Computed values

1. amorphous InGaZnO4 (cooled at 270 K/ps), Zn atom (bonded to 4 O; 2.70 Å from the defect) at interstitial H (charge -1; as a hydroxyl; nearest metals Zn at 2.4 Å, Ga at 2.4 Å, Ga at 2.5 Å, In at 2.7 Å and Zn at 2.7 Å): r2SCAN (remark: not checked against measurements; a learned potential made the glass; the structure isn't a minimum in HSE06; it may ionize in a larger cell; metals trap two of the electrons, and in HSE06 such forms are almost never as stable as charge +1; without the cell's charged background, about 0.2 eV higher per unit of positive charge; with the core hole its sign may differ) initial-state Zn 1s core-level binding energy shift relative to the Zn average in the defect-free film 0.46 eV, initial-state chemical shift of the Zn 1s XPS binding energy from the same atom's defect-free value -0.37 eV
2. amorphous indium gallium zinc oxide with an atomic ratio of In:Ga:Zn = 1:1:2, Zn atom (bonded to 4 O; 3.02 Å from the defect) at interstitial H (charge -1; as a hydroxyl; nearest metals Zn at 2.5 Å, In at 2.6 Å, Zn at 2.6 Å, Zn at 2.9 Å and Zn at 3.0 Å): r2SCAN (remark: not checked against measurements; a learned potential made the glass; it may ionize in a larger cell; metals trap two of the electrons, and in HSE06 such forms are almost never as stable as charge +1; includes a lasting rearrangement of the glass; without the cell's charged background, about 0.2 eV higher per unit of positive charge; with the core hole its sign may differ) initial-state Zn 1s core-level binding energy shift relative to the Zn average in the defect-free film 0.09 eV, initial-state chemical shift of the Zn 1s XPS binding energy from the same atom's defect-free value -0.01 eV
3. amorphous In-Zn oxide (In:Zn = 1:3), Zn atom (neighbours O at 1.94, 1.96, 1.98 and 2.02 Å; nearest metal Zn at 2.92 Å), defect-free, quenched sample 2: r2SCAN (remark: not checked against measurements; a learned potential made the glass) initial-state Zn 1s core-level binding energy shift relative to the Zn average in the defect-free film 0.09 eV
4. amorphous indium gallium zinc oxide with an atomic ratio of In:Ga:Zn = 4:2:3, Zn atom (bonded to 5 O; 3.91 Å from the defect) at an O vacancy holding one H (charge -1; as H on metal; the missing O was bonded to 3 In; nearest metals In at 1.7 Å, In at 2.1 Å, In at 2.3 Å, Ga at 3.0 Å and Zn at 3.1 Å): r2SCAN (remark: not checked against measurements; a learned potential made the glass; it may ionize in a larger cell; metals trap two of the electrons, and in HSE06 such forms are almost never as stable as charge +1; without the cell's charged background, about 0.2 eV higher per unit of positive charge; with the core hole its sign may differ) initial-state Zn 1s core-level binding energy shift relative to the Zn average in the defect-free film -0.04 eV, initial-state chemical shift of the Zn 1s XPS binding energy from the same atom's defect-free value -0.05 eV
5. amorphous indium gallium zinc oxide with an atomic ratio of In:Ga:Zn = 5:1:3, Zn atom (with a share of the trapped electrons; neighbours O at 1.89, 2.01 and 2.03 Å; nearest metal In at 2.64 Å; 3.81 Å from the defect) at interstitial H (charge -1; as a hydroxyl; nearest metals Ga at 2.4 Å, Ga at 2.5 Å, In at 2.6 Å, Zn at 3.0 Å and In at 3.1 Å): r2SCAN (remark: not checked against measurements; a learned potential made the glass; it may ionize in a larger cell; metals trap two of the electrons, and in HSE06 such forms are almost never as stable as charge +1; includes a lasting rearrangement of the glass; without the cell's charged background, about 0.2 eV higher per unit of positive charge; with the core hole its sign may differ) initial-state Zn 1s core-level binding energy shift relative to the Zn average in the defect-free film 0.66 eV, initial-state chemical shift of the Zn 1s XPS binding energy from the same atom's defect-free value 0.50 eV
6. Ga-Zn-O in the amorphous phase (Ga:Zn at. ratio 1:2), Zn atom (bonded to 4 O; 3.72 Å from the defect) at an O vacancy (charge 0; the missing O was bonded to 4 Zn; nearest metals Zn at 1.5 Å, Zn at 1.5 Å, Zn at 1.8 Å, Ga at 2.9 Å and Zn at 3.0 Å): r2SCAN (remark: not checked against measurements; a learned potential made the glass; with the core hole its sign may differ) initial-state Zn 1s core-level binding energy shift relative to the Zn average in the defect-free film -0.05 eV, initial-state chemical shift of the Zn 1s XPS binding energy from the same atom's defect-free value 0.19 eV
7. amorphous In-Ga-Zn oxide (In:Ga:Zn = 1:1:4), Zn atom (bonded to 4 O; 3.75 Å from the defect) at an O vacancy (charge +2; the missing O was bonded to 1 In and 3 Zn; nearest metals In at 1.6 Å, Zn at 2.5 Å, Zn at 2.5 Å, Zn at 2.7 Å and Ga at 3.0 Å): r2SCAN (remark: not checked against measurements; a learned potential made the glass; without the cell's charged background, about 0.2 eV higher per unit of positive charge; with the core hole its sign may differ) initial-state Zn 1s core-level binding energy shift relative to the Zn average in the defect-free film -0.34 eV, initial-state chemical shift of the Zn 1s XPS binding energy from the same atom's defect-free value 0.18 eV
8. In-Zn-O in the amorphous phase (In:Zn at. ratio 1:5), Zn atom (bonded to 4 O; 3.59 Å from the defect) at interstitial H (charge -1; as a hydroxyl; nearest metals Zn at 2.4 Å, Zn at 2.5 Å, In at 2.6 Å, Zn at 2.7 Å and In at 2.9 Å): r2SCAN (remark: not checked against measurements; a learned potential made the glass; it may ionize in a larger cell; metals trap two of the electrons, and in HSE06 such forms are almost never as stable as charge +1; without the cell's charged background, about 0.2 eV higher per unit of positive charge; with the core hole its sign may differ) initial-state Zn 1s core-level binding energy shift relative to the Zn average in the defect-free film 0.17 eV, initial-state chemical shift of the Zn 1s XPS binding energy from the same atom's defect-free value 0.02 eV